Computed values

At the r²SCAN+rVV10 level, PdAuO2 in P2/m shows a magnetization M of 0.00 μB per atom. According to G0W0 with the Bethe-Salpeter equation (from r²SCAN), C14H12O3N4 in P21 (remark: estimated for the indirect exciton, with the direct one at 2.58 eV) has a calculated optical gap E_opt from G_0W_0 plus the Bethe-Salpeter equation of 2.44 eV. According to r²SCAN+U+rVV10, Cr1 Fe1 Mg1 O4 in Imma has a shear modulus G of 74 GPa and an E of 196 GPa. According to r²SCAN+U, Mo2 O4 Sr1 in I4_1/amd has a bulk modulus B of 133 GPa. At the r²SCAN level, Fe5 Ge2 in R-3m shows a bulk modulus B of 150 GPa. According to PBEsol+DMFT at 600 K, MgTi5N6 in C2/m has a magnetic-ion contribution to the states at the poorer edge of the DMFT gap (0 if there is no gap or a wide band sets it) of 0.00 %. At the r²SCAN level, a (100)-oriented surface of S5 Sn4 in I4/m shows a surface energy σ of 0.12 J m-2. At the r²SCAN+U level, Li1 Mn10 O20 in C2/c shows a density ρ of 4.34 g/cm3 and a ΔE vs. competing phases of 56 meV per atom. At the r²SCAN level, Co1 Hf2 In1 in Fm-3m shows a maximum atomic magnetic moment μ_max of 1.89 μB, a saturation magnetisation μ_0M_s of 0.00 T, an abs((N_↑ − N_↓)/(N_↑ + N_↓)) at EF of 0.00 % and an energy by which FM order is favored over the best competing order of -16 meV per magnetic atom. At the diffusion Monte Carlo on cohesion (with LDA's fixed nodes) level, lithium perchlorate in Pnma shows a DMC cohesive energy of 2.84 eV atom⁻¹. According to HSE06, CuScSe2 in I-42d has a calculated minimum direct band gap of 2.33 eV and a calculated band gap including spin-orbit coupling of 2.08 eV. At the r²SCAN+rVV10 level, Ga1 Nb4 Se4 Te4 in R3m shows an enthalpy of formation of -0.79 eV atom⁻¹. According to HSE06 fit to orders, Monte Carlo, Cu3 O6 V1 in Cmc2_1 (transition: Néel) has a Néel temperature from HSE06 energy mapping of 8 K. According to r²SCAN, a (110)-oriented surface of B8 Mn3 Mo3 in Pmm2 has a work function Φ of 4.67 eV. At the r²SCAN level, B1 Fe1 Si1 in C2/m shows a bulk modulus B of 213 GPa. According to r²SCAN, Al1 Ti1 Zr1 in P6_3/mmc has an enthalpy of formation of -0.36 eV atom⁻¹.